First-principles data

- amorphous InGaZnO4 of low density (5.53 g/cm³), O atom (bonded to 2 In and 1 Ga; 2.68 Å from the defect) at an O vacancy holding two H (charge +2; as one H on metal and a hydroxyl; the missing O was bonded to 1 In, 1 Ga and 1 Zn; nearest metals Zn at 1.9 Å, In at 2.1 Å, Ga at 2.7 Å, Zn at 3.4 Å and Zn at 3.4 Å): LAK on r²SCAN geometries (remark: such values missed their lab check; a learned potential made the glass) ¹⁷O quadrupolar coupling constant C_Q 5.14 MHz